DFT results

Q: What does r2SCAN+rVV10 give for the YCu5 (10-10)/TiAlN2 (001) [rock salt (100)] interface?
A: The interfacial work of separation is 2.27 J/m^2, the shortest nearest-neighbour distance across the interface is 2.06 Å and the ΔΦ (YCu5 relative to TiAlN2) is 2.67 eV.

Q: What does r2SCAN+rVV10 give for the LaSF (001)/Ba2ZnO3 (001) interface?
A: The interfacial work of separation is 0.883 J/m^2, the shortest nearest-neighbour distance across the interface is 2.19 Å and the dipole potential step across the interface is 2.47 eV.